Calculated properties

| compound | space group | case | functional | remark | result |
|---|---|---|---|---|---|
| periclase (magnesium oxide) | - | Na_Mg–Na_Mg pair, most stable configuration of each charge state | HSE | the pair may not be bound; not checked against measurements | relaxation volume (charge -2, Fermi level at the valence band top) 12.8 Å³; relaxation volume (charge -2, Fermi level at the conduction band bottom) -7.8 Å³; slope of the formation energy with tensile biaxial strain in the (001) plane (charge -2, Fermi level at the valence band top, minimum over orientations) -187 meV/%; slope of the formation energy with tensile biaxial strain in the (001) plane (charge -2, Fermi level at the valence band top, maximum over orientations) -180 meV/%; slope of the formation energy with tensile strain under uniaxial stress along [110] (charge -2, Fermi level at the valence band top, minimum over orientations) -99 meV/%; slope of the formation energy with tensile strain under uniaxial stress along [110] (charge -2, Fermi level at the valence band top, maximum over orientations) -79 meV/% |
| amorphous indium zinc oxide with an atomic In:Zn ratio of 2:1 | - | O atom (bonded to 3 In; 3.54 Å from the defect) at interstitial H (charge +1; as a hydroxyl; nearest metals In at 2.6 Å, In at 2.6 Å, In at 2.9 Å, In at 3.4 Å and In at 3.5 Å) | r²SCAN | not checked against measurements; a learned potential made the glass; without the cell's charged background, about 0.2 eV higher per unit of positive charge; with the core hole its sign may differ | initial-state O 1s binding-energy shift (relative to its element's mean in the defect-free film) -0.48 eV; initial-state O 1s binding-energy shift (relative to the same atom without the defect) 0.31 eV |
| bilayer of BiTeI (Te-Bi-I from the bottom) on BiTeI (I-Bi-Te from the bottom) sliding from AcB CaB to AcB AbC stacking | - | stacking written from the bottom layer up, anion sites capitalized | optB86b-vdW | not checked against measurements; sensitive to the choice of valence shells | interlayer binding energy 20.07 meV/Å²; sliding barrier 30.52 meV per unit cell; sliding barrier per area 1.871 meV/Å²; peak interlayer shear stress 383 MPa |
| OH on Se's site in free-standing monolayer GeSe (puckered) | - | - | HSE | such sites, shapes and spins missed their lab check | net spin moment (charge +1) 0.0 μB; net spin moment (charge 0) 1 μB; net spin moment (charge -1) 0.0 μB |
| corundum (alumina) | - | Zr_Al–Ge_Al pair, charge -1, spin 1/2, about C3 symmetry, nucleus: Zr with 6 O at 2.01 to 2.18 Å, part of the defect, 2.68 Å from the atom with the most spin | r2SCAN on HSE06 geometries | the isotropic part lacks core polarization; in a test radical the isotropic part was over 25% off the all-electron value | axial ⁹¹Zr hyperfine coupling b (A∥ = a + 2b) -7.04 MHz |
| Ti_i in Si-rich a-SiN:H with 13 at.% H | - | charge state q = 0, arithmetic mean over cells | r2SCAN+rVV10 on r2SCAN geometries | not checked against measurements; the glass is a bond-switching model; an electronic state is unsure; a lower path may be missing | barrier to migrate 10 Å from its lowest site 3.35 eV |
| Be on Mo's site in amorphous MoN | - | mean over sites | r²SCAN | not checked against measurements; a learned potential made the glass; some hops differ from the host atom's; only 1 site gave a value; sites were chosen for an easy hop of the host's atom | binding energy to a neighbouring Mo vacancy (positive if they attract) 0.86 eV; activation energy of the vacancy hop relative to Mo's own (barrier difference less binding) -0.79 eV |
| a free-standing (112) film of 8 cation layers cut from tetragonal (P42/nmc) Hf0.5Zr0.5O2 | - | indexed on a 3.6 × 3.6 × 5.2 Å cell, Hf and Zr in alternate planes, with 1 × (O replaced by 2 Cl) on each face per 37 Å² cell | one-shot HSE06 on r2SCAN+rVV10 orbitals and geometries | not checked against measurements; it may have no barrier to the lower form; only metastable; the k-mesh can miss a band edge | ionisation energy (face with the higher vacuum level) 9.01 eV; ionisation energy (face with the lower vacuum level) 8.91 eV; electron affinity (face with the higher vacuum level) 3.90 eV; electron affinity (face with the lower vacuum level) 3.79 eV |
| amorphous indium gallium zinc oxide with an atomic ratio of In:Ga:Zn = 4:2:3 | - | Ga atom (neighbours O at 1.82, 1.91 and 1.95 Å; H at 1.57 Å; nearest metal Zn at 2.97 Å; 1.57 Å from the defect) at an O vacancy with one H 2.7 Å away (charge -1; as H on metal; the missing O was bonded to 1 In, 1 Ga and 1 Zn; the metals nearest to the vacant site are Zn at 1.8 Å, In at 1.8 Å, In at 2.8 Å, In at 2.9 Å and Ga at 3.1 Å) | HSE06 ΔSCF on r2SCAN geometries | not checked against measurements; a learned potential made the glass; metals trap two of the electrons, and in HSE06 such forms are almost never as stable as charge +1; without the cell's charged background, about 0.2 eV higher per unit of positive charge | core-level Ga 2p binding-energy shift (relative to its element's mean in the defect-free film) 0.06 eV |
| LaF₃ (bulk) | P-3c1 | etch reaction LaF3(s) + 3 Htfac(g) → La(tfac)3(g) + 3 HF(g) (tfac = trifluoroacetylacetonate) | r2SCAN+rVV10 | - | overall reaction energy per atom removed 3.71 eV |
| AlH(CH₃)₂* → Al(CH₃)₂* + H* on Al/Sc-terminated Al₃Sc(111) with 4.3 preadsorbed N(CH₃)₂ per nm² | - | surface cell area 1.16 nm² | harmonic transition-state theory on optB88-vdW//rev-vdW-DF2 | the same calculation in rev-vdW-DF2 missed its lab check on clean surfaces' barriers | log10 of the forward rate constant in s⁻¹ (200 °C) 9.9; log10 of the forward rate constant in s⁻¹ (300 °C) 10.4; log10 of the forward rate constant in s⁻¹ (400 °C) 10.7; log10 of the backward rate constant in s⁻¹ (300 °C, per site at unit coverages) 10.4 |
| added Co atom in a-Al₃O₃N | - | +1 charge state, Fermi level at the middle of the gap, averaged over supercells using the most stable site in each | r2SCAN+rVV10 on r2SCAN geometries | not checked against measurements; a learned potential made the glass | solution energy (against bulk Co) 1.53 eV; solution energy (against a free Co atom) -3.36 eV |
| gas-phase proton-transfer reaction SiH(CH₃)₃ + CH₃CH₂OH → Si(CH₃)₃(OCH₂CH₃) + H₂ | - | - | ωB97X-D3(BJ) | - | reaction entropy at 298 K and 1 bar -40.1 J/(mol K); zero-point contribution to the reaction enthalpy -19.0 kJ/mol |
| aqueous reaction of H₃PO₄ with Si(NH₂)₃–NH₂ (a molecular model of silicon nitride) to cleave the Si–N linkage | - | etchant 1 mol dm⁻³, 1 additional explicit solvent water, associative mechanism | DLPNO-CCSD(T)/CBS//B3LYP-D4 plus ωB97M-V/SMD solvation | this method missed its lab check; ωB97M-V's Si-N barriers are far below those from measured etch rates | Gibbs energy barrier at 25 °C (largest rise from the reactants or any minimum reached first) 41.1 kJ/mol; log10 of the Eyring rate per bond in s⁻¹ (25 °C, 1 mol/L of etchant) 5.6 |
| Zn₂SnO₄ (P₄₁₂₂) with a 3.12% Mo fraction on the Zn sublattice (7.7×10²⁰ cm⁻³) | - | periodic supercell, dopant charge state q = 0, site next to 6 O, undoped r2SCAN cell parameters, SOC not included | LAK on r2SCAN geometries | not checked against measurements; one dopant per cell can't show mixed charge states | number of free electrons per dopant 1 |
| wet-etch step in which aqueous HF₂⁻ breaks the Hf-O bond of the HfO₂ cluster model Hf(OH)₃-OHf(OH)₃ | - | no added explicit water, 1 mol L⁻¹ etchant, pathway initiated by coordination of the incoming group at the metal | ωB97M-V/SMD//B3LYP-D4 | this method missed its lab check; a lower path may exist; the metal has fewer neighbors than in many solids, so may react far more easily than its film; the metal may hold too few waters; with so few waters the barrier may be far off; ωB97M-V's barriers on metals are below measured ones; forms with a further bridge, which can be much lower, were left out | gas-phase electronic part of the Gibbs energy barrier at 25 °C 44.8 kJ/mol; continuum solvation part of the Gibbs energy barrier at 25 °C 11.3 kJ/mol; zero-point part of the Gibbs energy barrier at 25 °C -0.7 kJ/mol; thermal enthalpy part of the Gibbs energy barrier at 25 °C -3.1 kJ/mol; entropic (-TΔS) part of the Gibbs energy barrier at 25 °C 6.1 kJ/mol |